First-principles data

crystal; space group; theory; result
Li2MnCl5; Cm; r2SCAN+U; "mean Li Bader volume 3.8 Å³; mean Mn Bader volume 10.2 Å³; mean Cl Bader volume 33.3 Å³"
Ta6Mn5Co; Immm; r2SCAN meta-GGA; "mean Ta Bader volume 14.5 Å³; mean Mn Bader volume 13.8 Å³; mean Co Bader volume 13.7 Å³"
PbCdGe2Cl8; P-1; r2SCAN+rVV10; "mean Pb Bader volume 24.8 Å³; mean Cd Bader volume 16.2 Å³; mean Ge Bader volume 19.0 Å³; mean Cl Bader volume 31.1 Å³"
BiCdPuO6; P-31c; r2SCAN+U; "mean Bi Bader volume 18.1 Å³; mean Cd Bader volume 15.6 Å³; mean Pu Bader volume 13.2 Å³; mean O Bader volume 14.1 Å³"
LiCrV2O7; C2; r2SCAN+U; "mean Li Bader volume 3.6 Å³; mean Cr Bader volume 7.6 Å³; mean V Bader volume 7.3 Å³; mean O Bader volume 14.8 Å³"
TaMo7; Cmmm; r2SCAN meta-GGA; "mean Ta Bader volume 14.8 Å³; mean Mo Bader volume 16.0 Å³"
LiBH4·H2O; P21/c; r2SCAN+rVV10; "mean Li Bader volume 3.3 Å³; mean H Bader volume 8.2 Å³; mean B Bader volume 3.8 Å³; mean O Bader volume 18.8 Å³"
TmAl3C3; P63/mmc; r2SCAN meta-GGA; "mean Tm Bader volume 12.8 Å³; mean Al Bader volume 4.4 Å³; mean C Bader volume 19.8 Å³"